Crystal	Space group	System	Functional	Remark	Formation energy per atom [eV/atom]	expt.
Al3B4N4P3	Imm2	-	r2SCAN+rVV10	-	-0.44	-
CuNaSe3Zr	Cmcm	-	DFT (r2SCAN)	-	-1.25	-
SeSnTe4Zn4	I4/mmm	-	DFT (r2SCAN)	-	-0.27	-
AgCdNi2Sc4	R-3m	-	DFT-PBEsol	-	-0.33	-
AuPt3Sb8	R-3	-	DFT-PBEsol	-	-0.40	-
scheelite-type BaO4W	-	input structure in space group C2/c	hybrid DFT (HSE06)	doubtful: it includes the strain energy of another functional's geometry	-2.69	formation enthalpy -402 kcal/mol (298 K)
Na2LaYS4	I-4m2	-	hybrid DFT (HSE06)	-	-2.01	-
Sn2ZnO2Cl2	C2/m	-	PBEsol+D3(BJ)	doubtful: it includes the strain energy of another functional's geometry	-1.38	-